Calculated properties

trigonal V4Ti2O9 (P-3c1, No. 165)
functional: r2SCAN+rVV10
calculated band gap: 0.74 eV

monoclinic Nb2Mg2O7 (P21/c, No. 14)
functional: HSE06 hybrid DFT
calculated band gap: 5.48 eV

InSbSe (Pm)
functional: G0W0 with spin-orbit coupling
calculated band gap: 1.59 eV

orthorhombic InYTe3 (Ama2, No. 40)
functional: G0W0 with spin-orbit coupling
calculated band gap: 1.59 eV

Cu2BeCl4 (I-42m)
functional: r2SCAN meta-GGA
calculated band gap: 2.57 eV

hexagonal ThBaN2 (P63/mmc, No. 194)
functional: DD-RSH-CAM with spin-orbit coupling
calculated band gap: 1.26 eV

monoclinic Zn2Cd2Te3Se (C2, No. 5)
functional: r2SCANh
calculated band gap: 1.83 eV

double perovskite WFeCa2O6 (P21/c, No. 14)
functional: r2SCANh
calculated band gap: 1.41 eV

rhombohedral Bi2Sb2Te3Se3 (R3m, No. 160)
functional: HSE06+D3
calculated band gap: 0.37 eV

langasite-type Ba3Zn3TeO14P2
functional: HSE06 hybrid DFT
calculated band gap: 5.00 eV

orthorhombic Sn15HfO32 (Fmmm, No. 69)
functional: B3LYP
calculated band gap: 3.05 eV

monoclinic TiAl24Y7O48 (C2, No. 5)
functional: HSE06 hybrid DFT
calculated band gap: 3.53 eV